Computed values

| formula | space group | case | method | remark | density of states within about 0.4 eV of the Fermi level [states/eV per atom] |
|---|---|---|---|---|---|
| TiTa2Mo | Immm | substitutional Sn on the Ta site (Sn_Ta), 1/18 substitution | r²SCAN+rVV10 | doubtful: the average over energy may be far from the value at the Fermi level itself, and can even change the other way | 1.017 |
| SrTiPt2Al | I-4m2 | substitutional Sn on the Al site (Sn_Al), 1/5 substitution | HISS | - | 0.601 |